Simulation summary

α-cristobalite SiO2(101) surface with 4.9 single silanol groups per nm², N atom (in C6H16MoN3; bonded to 2 C and Mo) of the adsorbed product of the step O-Mo(NtBu)2(NMe2)* → O-Mo(NtBu)(NMe2)(NH)* + Me2C=CH2 (earlier: Mo(NtBu)2(NMe2)2 binds at O-H and loses NMe2 as HNMe2), θ = 0.61 nm⁻²
functional: PBEsol ΔSCF on r2SCAN+rVV10 geometries
remark: its lab check passed, but had no case like this; the product may have lower forms
N 1s core-level binding energy (CLBE, from the surface's pre-adsorption vacuum level, aligned to one measured peak): 404.29 eV

bare Mo(110), N atom (in C2H6N; bonded to 2 C, and to 2 Mo of the surface) of the adsorbed product of the step Hf(NMe2)4 → Hf(NMe2)3* + NMe2*, coverage 0.89 per nm²
functional: PBEsol ΔSCF on r2SCAN+rVV10 geometries
remark: its lab check passed, but had no case like this; the product may have lower forms
binding energy of the N 1s photoemission line (zero at the Fermi level, calibrated using one measured line): 398.68 eV

clean amorphous InGaZnO4, N atom (bonded to 2 H and C, and to Zn of the surface; donating an H bond to O) of intact adsorbed aniline, θ = 0.86 nm⁻²
functional: r2SCAN ΔSCF on r2SCAN+rVV10 geometries
remark: its lab check passed, but had no case like this; one small patch, and a learned potential made the glass
N 1s core-level binding energy (CLBE, from the surface's pre-adsorption vacuum level, aligned to one measured peak): 406.43 eV

gaseous bis(dimethylamino)dimethylsilane (SiMe2(NMe2)2), N atom (bonded to 2 C and Si; one of 2 alike), isolated gas-phase molecule
functional: RPBE ΔSCF on r2SCAN+rVV10 geometries
N 1s photoelectron peak position on a vacuum-referenced binding-energy scale calibrated with one experimental line: 403.60 eV
ΔEB(N 1s) relative to N bound to 3 H in NH3(g): -1.92 eV

amorphous HfO2 sandwiched between TiN(001) electrodes with 5.2 additional O atoms/nm², N atom (bonded to 5 Ti at 2.06 to 2.13 Å; 2.2 Å into the electrode from the electrode's outer plane) in a stack
functional: PBEsol ΔSCF on r2SCAN geometries
remark: atoms' shifts narrowly missed their lab check; one small model of the interface; the stack has a lower, rebuilt form
nitrogen 1s photoelectron binding energy Eb below the Fermi level, calibrated to one experimental reference line: 396.98 eV
N 1s CLS vs. mean BE inside the electrode: -0.52 eV
ΔEB(N 1s, initial state) relative to the electrode interior mean: -0.41 eV
N 1s ΔBE (screening contribution, vs. electrode-interior average): -0.11 eV

bare cubic TaN(100), distorted, surface N atom (bonded to 5 Ta, and to Al of the adsorbate; 0.5 Å below the adsorbate-free surface's top heavy atom) beside intact adsorbed AlMe3, coverage 0.65 per nm²
functional: r2SCAN ΔSCF on r2SCAN+rVV10 geometries
remark: its lab check passed, but had no case like this; the thin slab distorts; the surface is metastable, as it has a lower form; the slab is probably too thin, so it may be 0.4 eV off
binding energy of the N 1s photoemission line (zero at the Fermi level, calibrated using one measured line): 397.72 eV
ΔBE(N 1s) vs. the substrate peak: -0.70 eV
N 1s XPS shift due to initial-state effects, measured from the substrate's own peak: -0.82 eV
final-state component of the N 1s CLS (referenced to the substrate line): 0.12 eV

clean (100) surface of TiN, surface N atom (bonded to 5 Ti, and to Hf of the adsorbate; 0.2 Å above the adsorbate-free surface's top heavy atom) beside the adsorbed product of the step Hf(NEtMe)4 → Hf(NEtMe)3* + NEtMe*, θ = 0.86 nm⁻²
functional: PBEsol ΔSCF on r2SCAN+rVV10 geometries
remark: its lab check passed, but had no case like this; the product may have lower forms; the hole is probably overscreened in this small cell
binding energy of the N 1s photoemission line (zero at the Fermi level, calibrated using one measured line): 397.66 eV
ΔBE(N 1s) vs. the substrate peak: 0.22 eV

Si(100)-(2×1) with one NH2 and one H coadsorbed on each dimer in a non-alternating arrangement along the row, surface N atom (bonded to 2 H and Si, and to Mg of the adsorbate; level with the adsorbate-free surface's top heavy atom; one of 2 alike) beside intact adsorbed MgCp2, θ = 0.85 nm⁻²
functional: r2SCAN ΔSCF on r2SCAN+rVV10 geometries
remark: its lab check passed, but had no case like this; partly dissociated, with a bond stretched by over 18%
N 1s core-level binding energy (CLBE, from the surface's pre-adsorption vacuum level, aligned to one measured peak): 402.67 eV

Ru(0001) (clean surface), N atom (in C6H18N3Sn; bonded to 2 C and Sn, and to Ru of the surface; one of 2 alike) of reacted Sn(NMe2)4 (split into C6H18N3Sn (on Ru) and C2H6N (on Ru)), θ = 0.99 nm⁻²
functional: RPBE ΔSCF on r2SCAN+rVV10 geometries
remark: its lab check passed, but had no case like this; other products may be lower
binding energy of the N 1s photoemission line (zero at the Fermi level, calibrated using one measured line): 398.41 eV

adsorbate-free CoSi2(111) cut to expose an intact Si-Co-Si sandwich layer, N atom (bonded to 3 Si, and to Si of the surface) of intact adsorbed trisilylamine, θ = 0.91 nm⁻²
functional: PBEsol ΔSCF on r2SCAN+rVV10 geometries
remark: its lab check passed, but had no case like this; at best metastable, as a reacted form is lower
binding energy of the N 1s photoemission line (zero at the Fermi level, calibrated using one measured line): 398.74 eV

hydroxylated monoclinic ZrO2(-111) surface (4.5 bridging OH/nm²), N atom (bonded to 2 C, and to Zr of the surface) of intact adsorbed pyridine, θ = 0.75 nm⁻²
functional: r2SCAN ΔSCF on r2SCAN+rVV10 geometries
remark: its lab check passed, but had no case like this
N 1s core-level binding energy (CLBE, from the surface's pre-adsorption vacuum level, aligned to one measured peak): 404.51 eV

clean (110) surface of RuAl, N atom (bonded to 3 F, and to Ru of the surface) of intact adsorbed NF3, θ = 1.00 nm⁻²
functional: PBEsol ΔSCF on r2SCAN+rVV10 geometries
remark: its lab check passed, but had no case like this; at best metastable, as a reacted form is lower
binding energy of the N 1s photoemission line (zero at the Fermi level, calibrated using one measured line): 404.00 eV

clean (10-10) surface of AlN, surface N atom (bonded to 3 Al, and to C of the adsorbate; 0.1 Å above the adsorbate-free surface's top heavy atom) beside reacted acetylacetone (enol) (split into C5H7O2 (on Al and N) and H (on N)), θ = 1.08 nm⁻²
functional: r2SCAN ΔSCF on r2SCAN+rVV10 geometries
remark: its lab check passed, but had no case like this; other products may be lower
N 1s core-level binding energy (CLBE, from the surface's pre-adsorption vacuum level, aligned to one measured peak): 401.71 eV
ΔBE(N 1s) vs. the substrate peak: 0.60 eV
N 1s XPS shift due to initial-state effects, measured from the substrate's own peak: 0.37 eV
final-state component of the N 1s CLS (referenced to the substrate line): 0.23 eV

NH2/NH-terminated β-Si3N4(0001) with 6.0 NH2 nm⁻² and 6.0 NH nm⁻², surface N atom (bonded to 2 H and Si, and to Si of the adsorbate; donating an H bond to N; level with the adsorbate-free surface's top heavy atom) beside intact adsorbed SiCl2, θ = 0.67 nm⁻²
functional: r2SCAN ΔSCF on r2SCAN+rVV10 geometries
remark: its lab check passed, but had no case like this; at best metastable, as a reacted form is lower
N 1s core-level binding energy (CLBE, from the surface's pre-adsorption vacuum level, aligned to one measured peak): 402.98 eV
ΔBE(N 1s) vs. the substrate peak: 2.56 eV
N 1s XPS shift due to initial-state effects, measured from the substrate's own peak: 2.05 eV
final-state component of the N 1s CLS (referenced to the substrate line): 0.51 eV

gaseous bis(diethylamino)silane (SiH2(NEt2)2), N atom (bonded to 2 C and Si; one of 2 alike), isolated gas-phase molecule
functional: HSE06 ΔSCF on r2SCAN+rVV10 geometries
N 1s photoelectron peak position on a vacuum-referenced binding-energy scale calibrated with one experimental line: 403.56 eV
ΔEB(N 1s) relative to N bound to 3 H in NH3(g): -1.96 eV

bare m-HfO2(-111) surface, N atom (in C4H12NSi; bonded to 2 C and Si, and to Hf of the surface) of reacted SiMe2(NMe2)2 (split into C4H12NSi (on Hf and O) and C2H6N (on Hf)), θ = 0.76 nm⁻²
functional: PBEsol ΔSCF on r2SCAN+rVV10 geometries
remark: its lab check passed, but had no case like this; other products may be lower
N 1s core-level binding energy (CLBE, from the surface's pre-adsorption vacuum level, aligned to one measured peak): 404.74 eV

gaseous N,N-dimethylpropylamine (NMe2Pr), N atom (bonded to 3 C), isolated molecule
functional: HSE06 ΔSCF on r2SCAN+rVV10 geometries
N 1s photoelectron peak position on a vacuum-referenced binding-energy scale calibrated with one experimental line: 404.56 eV
ΔEB(N 1s) relative to N bound to 3 H in NH3(g): -0.96 eV

bare MgO(100), N atom (bonded to 2 C and Si, and to Mg of the surface) of intact adsorbed SiMe3(NMe2), coverage 0.71 per nm²
functional: PBEsol ΔSCF on r2SCAN+rVV10 geometries
remark: its lab check passed, but had no case like this
N 1s core-level binding energy (CLBE, from the surface's pre-adsorption vacuum level, aligned to one measured peak): 403.84 eV

non-crystalline Al2O3 carrying 7.2 OH per nm² of surface, N atom (in a molecule with no bond to the surface; bonded to H and 2 C; donating an H bond to O) of intact adsorbed pyrrole, θ = 0.90 nm⁻²
functional: r2SCAN ΔSCF on r2SCAN+rVV10 geometries
remark: one small patch, and a learned potential made the glass; the surface is metastable, as it has a lower form; a bond of the surface opens
N 1s core-level binding energy (CLBE, from the surface's pre-adsorption vacuum level, aligned to one measured peak): 404.81 eV